Task: estimate the r2SCAN+rVV10 result for monoclinic C5H11N [P21/c].
Answer: minimum H–N interatomic distance 1.03 angstrom and minimum C–H interatomic distance 1.09 angstrom

Task: estimate the r2SCAN result for rhombohedral YMg3Cu8 [R3m].
Answer: smallest copper–copper separation d_min 2.48 angstrom, minimum Mg–Cu interatomic distance 2.83 angstrom and minimum Y–Cu interatomic distance 2.93 angstrom

Q: What does r2SCAN+U give for tetragonal K3Zn2MnF9 [P4/mmm]?
A: The minimum Zn–F interatomic distance is 1.99 angstrom, the minimum Mn–F interatomic distance is 2.05 angstrom and the minimum K–F interatomic distance is 2.86 angstrom.

Q: What does r2SCAN give for tetragonal La2Pd4GaGe3 [P-4m2]?
A: The minimum Pd–Ge interatomic distance is 2.49 angstrom, the minimum Pd–Ga interatomic distance is 2.54 angstrom and the minimum La–Pd interatomic distance is 3.33 angstrom.

Task: estimate the r2SCAN result for CaZn3In [Cmme].
Answer: smallest zinc–zinc separation d_min 2.44 angstrom, minimum Zn–In interatomic distance 2.75 angstrom and minimum Ca–Zn interatomic distance 3.13 angstrom

Q: What does r2SCAN give for PdCu3Zn [C2/m]?
A: The smallest copper–copper separation d_min is 2.38 angstrom, the minimum Cu–Zn interatomic distance is 2.50 angstrom and the minimum Pd–Zn interatomic distance is 2.52 angstrom.

Task: estimate the r2SCAN+rVV10 result for orthorhombic ordered SnTe0.25S0.75 [Pmn21].
Answer: minimum Sn–S interatomic distance 2.60 angstrom and minimum Sn–Te interatomic distance 3.01 angstrom

Q: What does r2SCAN give for tetragonal Y2RhIr3Si4 [P-4m2]?
A: The minimum Ir–Si interatomic distance is 2.36 angstrom, the minimum Rh–Si interatomic distance is 2.41 angstrom and the minimum Y–Ir interatomic distance is 3.12 angstrom.

Q: What does r2SCAN give for cubic NiMn2S4 [Fd-3m]?
A: The minimum Ni–S interatomic distance is 2.20 angstrom and the minimum Mn–S interatomic distance is 2.41 angstrom.

Task: estimate the r2SCAN+rVV10 result for monoclinic Cs2Na2PuS4 [C2/m].
Answer: minimum Na–S interatomic distance 2.63 angstrom, minimum Pu–S interatomic distance 2.72 angstrom and minimum Cs–S interatomic distance 3.46 angstrom

Q: What does r2SCAN+rVV10 give for orthorhombic Cs3AsSe4 [Pnma]?
A: The minimum As–Se interatomic distance is 2.32 angstrom and the minimum Cs–Se interatomic distance is 3.50 angstrom.

Task: estimate the r2SCAN result for VRh6Zn5 [Cmmm].
Answer: minimum V–Rh interatomic distance 2.54 angstrom and minimum Rh–Zn interatomic distance 2.56 angstrom

Task: estimate the r2SCAN+U result for monoclinic CsMnPO3F3 [P21].
Answer: minimum P–O interatomic distance 1.50 angstrom, minimum P–F interatomic distance 1.56 angstrom, minimum Mn–F interatomic distance 1.81 angstrom, minimum Cs–O interatomic distance 3.00 angstrom and minimum Cs–F interatomic distance 3.09 angstrom

Q: What does r2SCAN+U give for orthorhombic MgMnO(AsO4) [P212121]?
A: The minimum As–O interatomic distance is 1.66 angstrom, the minimum Mn–O interatomic distance is 1.86 angstrom and the minimum Mg–O interatomic distance is 1.94 angstrom.

Q: What does r2SCAN+U give for monoclinic Rb3CeBr6 [P21/c]?
A: The minimum Ce–Br interatomic distance is 2.92 angstrom and the minimum Rb–Br interatomic distance is 3.35 angstrom.

Task: estimate the r2SCAN result for tetragonal Fr2MnH5 [I4mm].
Answer: minimum Mn–H interatomic distance 1.67 angstrom and minimum Fr–H interatomic distance 3.24 angstrom

Task: estimate the r2SCAN+U+rVV10 result for monoclinic NaCu2MnBr6 [C2/c].
Answer: minimum Cu–Br interatomic distance 2.38 angstrom, minimum Mn–Br interatomic distance 2.60 angstrom and minimum Na–Br interatomic distance 2.86 angstrom

Q: What does r2SCAN give for tetragonal RuRh2In4 [I4/mmm]?
A: The minimum Rh–In interatomic distance is 2.76 angstrom and the minimum Ru–In interatomic distance is 2.76 angstrom.

Q: What does r2SCAN give for monoclinic Y3Pd4Ga2 [C2/m]?
A: The minimum Pd–Ga interatomic distance is 2.50 angstrom and the minimum Y–Pd interatomic distance is 2.92 angstrom.

Q: What does r2SCAN+rVV10 give for orthorhombic Ba2NpSe4 [Pbam]?
A: The minimum Np–Se interatomic distance is 2.76 angstrom and the minimum Ba–Se interatomic distance is 3.21 angstrom.

Q: What does r2SCAN+U give for monoclinic Rb3WI2F6 [C2/m]?
A: The minimum W–F interatomic distance is 1.89 angstrom, the minimum Rb–F interatomic distance is 3.06 angstrom and the minimum Rb–I interatomic distance is 3.44 angstrom.

Task: estimate the r2SCAN+U result for orthorhombic MnCr2TeO8 [Cmmm].
Answer: minimum Mn–O interatomic distance 1.87 angstrom, minimum Te–O interatomic distance 1.90 angstrom and minimum Cr–O interatomic distance 1.92 angstrom

Q: What does r2SCAN give for Sc4RhGe8 [Pmm2]?
A: The minimum Rh–Ge interatomic distance is 2.37 angstrom, the smallest germanium–germanium separation d_min is 2.52 angstrom and the minimum Sc–Ge interatomic distance is 2.79 angstrom.

Task: estimate the r2SCAN result for ScZrPd2 [P4/mmm].
Answer: minimum Sc–Pd interatomic distance 2.88 angstrom and minimum Zr–Pd interatomic distance 2.88 angstrom

Q: What does r2SCAN give for tetragonal La2AlSn8 [P4/mmm]?
A: The minimum Al–Sn interatomic distance is 2.92 angstrom and the minimum La–Sn interatomic distance is 3.34 angstrom.

Task: estimate the r2SCAN result for Sr2GdCu2IrO8 [P4/mmm].
Answer: minimum Cu–O interatomic distance 1.92 angstrom, minimum Ir–O interatomic distance 1.92 angstrom, minimum Gd–O interatomic distance 2.42 angstrom and minimum Sr–O interatomic distance 2.72 angstrom

Task: estimate the r2SCAN+rVV10 result for monoclinic KTiPSe5 [C2/m].
Answer: minimum P–Se interatomic distance 2.15 angstrom, minimum Ti–Se interatomic distance 2.43 angstrom and minimum K–Se interatomic distance 3.28 angstrom

Q: What does r2SCAN give for Li2NpO4 [Pnma]?
A: The minimum Li–O interatomic distance is 1.89 angstrom and the minimum Np–O interatomic distance is 1.89 angstrom.

Task: estimate the r2SCAN result for orthorhombic Tl2GaF5 [Cmcm].
Answer: minimum Ga–F interatomic distance 1.87 angstrom and minimum Tl–F interatomic distance 2.80 angstrom

Q: What does r2SCAN+rVV10 give for HgIF [P21/m]?
A: The minimum Hg–F interatomic distance is 2.24 angstrom and the minimum Hg–I interatomic distance is 2.81 angstrom.

Task: estimate the r2SCAN result for orthorhombic TiNiPd2Pt2 [Pmc21].
Answer: minimum Ti–Pt interatomic distance 2.53 angstrom, minimum Ni–Pt interatomic distance 2.60 angstrom, minimum Ni–Pd interatomic distance 2.64 angstrom and minimum Ti–Pd interatomic distance 2.68 angstrom

Q: What does r2SCAN+rVV10 give for monoclinic H2SeBr6 [C2/c]?
A: The minimum H–Br interatomic distance is 1.44 angstrom and the minimum Se–Br interatomic distance is 2.38 angstrom.